[r2SCAN] amorphous InGaZnO4 (cooled at 270 K/ps), In atom (bonded to 4 O; 3.57 Å from the defect) at an O vacancy (charge +2; the missing O was bonded to 2 In, 1 Ga and 1 Zn; nearest metals In at 2.3 Å, Zn at 2.5 Å, In at 3.0 Å, Ga at 3.3 Å and Ga at 3.4 Å) (remark: not checked against measurements; a learned potential made the glass; includes a lasting rearrangement of the glass; without the cell's charged background, about 0.2 eV higher per unit of positive charge; with the core hole its sign may differ): initial-state In 1s binding-energy shift (relative to its element's mean in the defect-free film) = -0.16 eV, initial-state In 1s binding-energy shift (relative to the same atom without the defect) = -0.21 eV